Q: What does optB88-vdW//rev-vdW-DF2 give for the reaction Ir(C2H4)2Cp(g) + 49/4 O2(g) → Ir(s) + 9 CO2(g) + 13/2 H2O(g) (remark: this method missed its lab check, putting depositions too far uphill)?
A: The E_elec(products) − E_elec(reactants) is -52.34 eV, the reaction Gibbs energy at 200 °C with all gaseous species at partial pressures of 1 bar is -53.20 eV, the reaction Gibbs energy at 300 °C with all gaseous species at partial pressures of 1 bar is -53.46 eV and the reaction Gibbs energy at 400 °C with all gaseous species at partial pressures of 1 bar is -53.72 eV.

Task: estimate the rev-vdW-DF2//r2SCAN+rVV10 result for the reaction Zr(CH3)* + F* + CH4(g) → Zr(CH3)2* + HF(g) at a top Zr atom (originally bonded to 6 F) on beta-ZrF4 (-111) (A = 1.80 nm² per surface cell) (remark: not checked against measurements).
Answer: reaction energy of ligand uptake 2.83 eV